First-principles data

Pt$_{13}$In$_9$ [C2/m] by r²SCAN -> mean Bader basin volume (Pt) 19.5 Å³, mean Bader basin volume (In) 15.0 Å³
Nb$_2$CrRh$_9$ [P4/mmm] by r²SCAN -> calculated band gap 0.00 eV
Bi$_2$PdF$_8$ [C2/m] by r2SCAN+rVV10 -> electrons per atom (filled shells, F 2p) 5.6, band centre from the valence band top (filled shells, F 2p) -3.25 eV
Y$_3$NiGa$_5$ [P$\bar{6}$2m] by r²SCAN -> mean Bader charge (Y) 1.57 e, mean Bader charge (Ni) -0.87 e, mean Bader charge (Ga) -0.77 e
Ti$_5$Ni$_2$ [C2/c] by r²SCAN -> calculated band gap 0.00 eV
zirconium(I) bromide [R$\bar{3}$m] by r2SCAN+rVV10 -> states at the Fermi level per eV per atom of its element (Zr 4d) 0.30, states at the Fermi level per eV per atom of its element (Br 4p) 0.006
La$_2$Mg$_4$IrCu [Amm2] by r²SCAN -> interband ε2 (3 eV) 11, interband ε2 (5 eV) 5.2
In7Te10 [R32] by r2SCAN+rVV10 -> electrons per atom (filled shells, In 5s) 1.1, band centre from the valence band top (filled shells, In 5s) -5.86 eV, electrons per atom (filled shells, In 5p) 1.7, electrons per atom (filled shells, Te 5s) 1.7, band centre from the valence band top (filled shells, Te 5s) -10.74 eV, electrons per atom (filled shells, Te 5p) 4.3
samarium copper germanide SmCu2Ge2 [I4/mmm] by r²SCAN -> shear modulus 62.1 GPa, Young's modulus 157 GPa, Poisson ratio 0.26, density 8.22 g/cm³, hydrostatic bulk modulus 110 GPa, universal anisotropy index 0.11
C$_{10}$H$_{11}$ClO$_2$ [P$\bar{1}$] by r2SCAN with spin–orbit coupling -> r2SCAN gap with the coupling 3.23 eV
Ta$_6$CoAl$_2$ [P$\bar{6}$2m] by r²SCAN -> permittivity at 633 nm (ε1) 3.8, permittivity at 633 nm (ε2) 23
double perovskite Ca$_2$ScNbO$_6$ by r²SCAN -> distance to the next valence band 0.00 eV
ScZnGa [P6$_3$mc] by r²SCAN -> absorption of a small sphere in water (400 to 700 nm) 15 μm²/μm³, absorption of a small sphere in water (700 to 1350 nm) 2.9 μm²/μm³
BiAuS$_2$ [P2/c] by r2SCAN+rVV10 -> band centre from the valence band top (filled shells, S 3p) -3.13 eV
KAgTeBr$_6$ [P312] by r2SCAN+rVV10 -> field gradient Vzz (K) -0.21 ×10²¹ V/m², field gradient's asymmetry (K) 0.02, quadrupole coupling size (K) 0.300 MHz, highest NQR line (K) 0.150 MHz, field gradient Vzz (Ag) 0.94 ×10²¹ V/m², field gradient's asymmetry (Ag) 0.01
La$_2$FeSi [R3m] by r2SCAN+rVV10 -> plasma frequency 1.35 eV, rms Fermi velocity 1.59 ×10⁵ m/s, resistivity times mean free path 55.9 ×10⁻¹⁶ Ω m², lowest plasma frequency 0.79 eV, highest plasma frequency 1.56 eV, resistivity times mean free path along best axis 45.3 ×10⁻¹⁶ Ω m²
LiCuBr$_2$ [I$\bar{4}$2d] by r²SCAN -> distance to the next valence band 0.01 eV
Mg2ZnAl3 [Cm] by r²SCAN -> field gradient Vzz (Zn) -2.34 ×10²¹ V/m², field gradient's asymmetry (Zn) 0.15, quadrupole coupling size (Zn) 6.91 MHz, highest NQR line (Zn) 2.06 MHz
Ni$_3$Au$_2$Ga$_2$ [R$\bar{3}$m] by r²SCAN -> mean Bader basin volume (Ni) 11.4 Å³, mean Bader basin volume (Au) 19.5 Å³, mean Bader basin volume (Ga) 12.1 Å³
Fe$_7$Ti$_5$O$_{18}$ [P1] by r2SCAN+U shifted to the HSE06 gap -> refractive index at 589 nm (at 42° from c) 2.36, refractive index at 589 nm (at 42° from a) 2.49, refractive index at 589 nm (at 49° from b) 2.57
CrMn$_2$Co [P4/mmm] by r²SCAN -> log moment slope with log volume 0.87, hydrostatic bulk modulus 119 GPa
V4AlC2S [P-6m2] by r²SCAN -> mean interband ε2 from 800 to 2500 nm 38
Mn$_7$Fe [Fm$\bar{3}$m] by r²SCAN -> site moments (Fe) 2.41 μB
FeBe$_4$Al [F$\bar{4}$3m] by r²SCAN -> net magnetic moment 0.00 μB per atom